Q: What does BEEF-vdW give for Mn7Pd9 (I4/mmm) (remark: not the ground state)?
A: The DOS within ~0.4 eV of E_F is 0.428 states/eV per atom, the spin polarization around the Fermi energy is -32.87 % and the maximum site-projected spin moment is 4.036 μB.